Computed values

| Crystal | Space group | System | Functional | Remark | Result | experiment |
|---|---|---|---|---|---|---|
| In2GaTe3 | Immm, #71 | - | DFT-LDA | - | formation energy -0.3 eV/atom | - |
| zinc-blende CuCl (110) surface | F-43m, #216 | film 17.3 angstroms in thickness | HSEsol | doubtful: the cells may differ in a second way, such as a distortion that only some of them made, so their differences needn't come from the stated change | ionization potential 6.7 eV | - |
| TaSTe (001) surface | I-4m2, #119 | film 15.7 angstroms in thickness | vdW-DF2 | - | work function 4.9 eV | - |
| rock-salt SnTe | Fm-3m | (001) surface, 12.5 Å film | GGA-PBEsol | - | mean distance to the nearest neighbour 2.960 Å; distance between the film's outermost nuclei 9.481 Å; shortest distance between two atoms 2.944 Å | - |
| wurtzite GaP | P63mc | (11-20) surface, 7.8 Å film | PBEsol+D3(BJ) | doubtful: it includes the strain energy of another functional's geometry | surface energy 1.1 J/m2 | GaP (F-43m): surface energy 2 J/m² (single crystal, (111) face, indentation bend fracture) |
| ordered In0.4Ga0.4Al0.2As (010) surface | Cm, #8 | film 6.2 angstroms in thickness | SCAN | - | electron affinity 4.7 eV | - |
| KAuF4 | I4/mcm | O substituting for F, 1 in 16 | GGA-PBE | - | net spin moment of the cell 1 μB; largest spin moment on one atom 0.683 μB | - |
| AuAg (11-20) surface | R-3m, #166 | film 4.4 angstroms in thickness | PET-OMat-S (machine-learned potential) | - | surface energy 0.9 J/m2 | - |
| ordered W0.5Mo0.5O3 | Pm, #6 | freestanding sheet, number of layers: 2 | rev-vdW-DF2 | doubtful | electron affinity 7.2 eV | - |
| h-BN-type MgO (11-20) surface | - | film 7.0 angstroms in thickness | GGA-PBE | - | calculated band gap 3.1 eV | bulk MgO (magnesia, Fm-3m): band gap 7.8 eV |
| MgSiO3 | C2/m, #12 | Cu incorporated on the Mg sublattice (CuMg), 1 of 6 replaced | HSEsol | - | calculated gap between filled and empty levels 3.934 eV; net spin moment of the cell 1 μB; largest spin moment on one atom 0.709 μB | - |
| CuTe | - | freestanding sheet | rSCAN | - | work function 4.7 eV | - |
| ordered W0.5Mo0.5 (010) surface | Cmmm, #65 | film 6.7 angstroms in thickness | DFT-LDA | - | density of states within about 0.2 eV of the Fermi level 0.825 states/eV per atom | - |
| hcp Cu (0001) surface | - | film 10.3 angstroms in thickness | GGA-PBEsol | - | work function 4.9 eV | Cu (Fm-3m): work function 4.5 eV (approximate) |
| ordered HgS0.5Te0.25Se0.25 | Pm, #6 | - | Stillinger-Weber (force field) | - | bulk modulus 56 GPa | - |
| TiPt2S2Se4 | - | freestanding sheet | HSE | doubtful | electron affinity 4.7 eV | - |
| ordered Cs2Na0.5Li1.5SiO4 | P1, #1 | - | GGA-PBEsol | doubtful | hole mass (harmonic mean over directions) 4.375 m_e | - |
| ZnO | F-43m | (110) surface, 6.5 Å film | PBE0@PBE | - | ionization potential 7.9 eV | ZnO (P63mc): ionisation energy 7.7 eV (hole-blocking layer, quoted as HOMO level) |
| ZnTe | - | (10-10) film, about 11 Å thick, with Se for the outermost Te | GGA-PBEsol | - | ionization potential 5.4 eV | - |
| ordered TiW0.5Mo0.5Si2 | Pmm2, #25 | Sb incorporated on the Si sublattice (SbSi) (next to 2 Mo, 6 Si, 3 Ti and 1 W), with 12.5% antimony | GGA-PBEsol | - | density of states within about 0.4 eV of the Fermi level 0.549 states/eV per atom | - |
| Fe3PtNi8 | Pmmm | Co substituting for Ni (site 1 of 5), 12.5% Co | GGA-PBE | - | density of states within about 0.4 eV of the Fermi level 0.763 states/eV per atom; spin polarisation near the Fermi level -53.16 %; net spin moment of the cell 15.02 μB; largest spin moment on one atom 2.951 μB | - |
| ε-TaN (10-10) surface | P-62m, #189 | film 11.9 angstroms in thickness | revPBE | - | work function 4.3 eV | TaN (phase not stated): work function 4.3 eV (film, approximate, gate metal) |
| cubic perovskite SrTiO3 | - | K incorporated on the Sr sublattice (KSr), 1 of 7 replaced | WC | doubtful: it includes the strain energy of another functional's geometry | substitution energy 4.5 eV | - |
| ordered NiGe0.5Si0.5 (001) surface | P21, #4 | film 13.8 angstroms in thickness | GGA-PBE | doubtful: it includes the strain energy of another functional's geometry | surface energy 0.6 J/m2 | - |
| Al4SiO8 | C2/m, #12 | - | rigid-ion Morse (force field) | - | lowest optical phonon at the zone centre (negative if imaginary) -89.80 cm⁻¹ | - |
| ordered YAl0.5In0.5N2 | Pmm2, #25 | - | GGA-PBEsol | - | mean distance from Al to its 6 nearest neighbours 2.241 Å | - |
| ordered AlP0.4As0.6 | I-4m2, #119 | - | GGA-PBEsol | - | lowest optical phonon at the zone centre (negative if imaginary) 72.77 cm⁻¹; mean electronic relative permittivity 9.040; long-wavelength refractive index (mean over directions) 3.007 | - |
| CaCd2Sb2 (10-11) surface | P-3m1, #164 | film 14.2 angstroms in thickness | optB86b-vdW | doubtful: it includes the strain energy of another functional's geometry | surface energy 0.7 J/m2 | - |
| Na2ClBr | R-3m | (11-20) surface, 11.9 Å film | DFT-LDA | - | surface energy 0.4 J/m2 | - |
| HfZnO3 | R32, #155 | neutral native O interstitial (O_i), 40 atoms per supercell, pure elements as reference | GGA-PBEsol | - | formation energy 0.9 eV | - |
| AgAuCd2Sb2 (11-20) surface | R3m, #160 | film 4.7 angstroms in thickness | MACE-MPA-0 (machine-learned potential) | - | surface energy 0.3 J/m2 | - |
| HfMoCo2Si2 | Pmn21, #31 | - | GGA-PBE | - | volume 13 Å³/atom | - |